## Li$_3$GdSb$_2$ in P-3m1, no. 164
r2SCAN meta-GGA results
net spin moment: 0.00 μB/atom

## Co$_2$MnGe in P4/mmm, no. 123
r2SCAN meta-GGA results
modulus of rigidity (G): 104 GPa
elastic modulus (E): 267 GPa

## Hf$_{12}$Zr$_{24}$C$_{36}$N in P2/m, no. 10, spin polarisation off
r2SCAN meta-GGA results
formation enthalpy: -0.99 eV/atom

## Th4Ru7Sb6 in Im-3m, (111) surface
r2SCAN meta-GGA results
WF: 3.81 eV

## CuAg in P4/nmm
r2SCAN meta-GGA results
modulus of rigidity (G): 29 GPa
elastic modulus (E): 82 GPa

## Bi$_7$FeGa$_{16}$S$_{32}$ in I4, no. 79
r2SCANh results
mass density: 4.43 g cm⁻³
energy relative to competing phases: 27 meV/atom

## ZnAlAsS in Pmn2$_1$, no. 31
r2SCAN meta-GGA results
net spin moment: 0.00 μB/atom

## NiRh$_4$Ge$_2$ in R-3m, no. 166
r2SCAN meta-GGA results
K$_0$: 208 GPa

## Cu$_2$MgGeTe$_4$ in I-42m, no. 121
HSE06+D3 results
calculated smallest valence-to-conduction band separation at the same k-point: 1.13 eV
calculated SOC-corrected band gap: 0.79 eV
mass density: 5.61 g cm⁻³
energy relative to competing phases: 31 meV/atom

## Zr2CuGa3 in Cm, (40-1) surface
r2SCAN+rVV10 results
surface energy: 1.98 J/m²

## Ti5Sn3 in P63/mcm
r2SCAN meta-GGA results
mass density: 6.51 g cm⁻³
energy relative to competing phases: -1 meV/atom
cohesive energy: 4.54 eV/atom
DOS at the Fermi level: 0.68 per eV per atom

## AlHF2 in C2/c
DD-r2SCANH results
offset of the lowest direct gap above the band gap computed with DD-r²SCANH: 0.00 eV

## Ba2Ag5Zn5 in Amm2, neutral Zn vacancy
r2SCAN+rVV10 results
M$_{tot}$(with vacancy) − M$_{tot}$(pristine): 0.00 μ_B

## α-TiCr$_2$
r2SCAN meta-GGA results
lowest E$_f$ (antisite pair): 1.57 eV

## Pt3Si4 in C2/m, (10-1) surface
r2SCAN meta-GGA results
WF: 4.90 eV

## Li4Sn2Si3O12 in R-3c
r2SCAN meta-GGA results
mass density: 3.72 g cm⁻³
energy relative to competing phases: 92 meV/atom
cohesive energy: 5.34 eV/atom